Calculated properties

DFT-r2SCAN gives Ga at the In position in TiAuIn2 [P4/mmm] (on 1 of 16 sublattice sites) an electronic density of states near the Fermi level (within about 0.4 eV) of 0.523 states/eV per atom.
DFT (LDA) gives NbMo3S4Se4 [P-6m2] (remark: doubtful: it includes the strain energy of another functional's geometry) an enthalpy of formation of -0.91 eV atom⁻¹.
r2SCAN+rVV10 gives SrMg5Y4 [P4/mmm] an electronic density of states near the Fermi level (within about 0.4 eV) of 0.934 states/eV per atom.
HSE12s predicts that a (0001)-oriented film of Rh2Co (≈13-Å-thick layer, film plane {111} in the underlying cubic frame) (remark: doubtful) has a vacuum work function of 5.00 eV.
PET-OMat-S (machine-learned potential) predicts that W at the Hg position in cinnabar (HgS) [P3221] (on 1 of 12 sublattice sites) (remark: doubtful: it includes the strain energy of another functional's geometry) has a substitution energy of 1.94 eV.
DFT-HSE06 gives VPtGa [I4mm] a calculated E_gap of 0.00 eV.
DFT-HSE06 gives Cd at the Sc position in Ba2ScAgO4 [P4/mmm] (on 1 of 4 sublattice sites) (remark: doubtful: it includes the strain energy of another functional's geometry) a substitution energy of 9.09 eV.
r2SCAN+D3(BJ)-ATM predicts that CuBiO3 [P21/c] has a m_h* (harmonic average over directions) of 1.510 m₀.
vdW-DF-cx predicts that Ge at the P position in H6PNO4 [I-42d] (on 1 of 4 sublattice sites) has a total spin moment per cell of 1 μB.
DFT-HSE06 predicts that RhCuAl [Fmmm] has a calculated E_gap of 0.00 eV.
DFT-HSE06 predicts that a neutral Cu monovacancy in NiCuAl4 [P-3m1] (cell size N_atoms = 24) has an electronic density of states near the Fermi level (within about 0.4 eV) of 0.282 states/eV per atom.
DFT-HSE06 predicts that the (110) surface of Hf5MnRh4 [P4/mmm] (9.0 Å film) has a near-E_F spin polarization of -0.43 % and a maximum atom-resolved spin moment of 3.917 μB.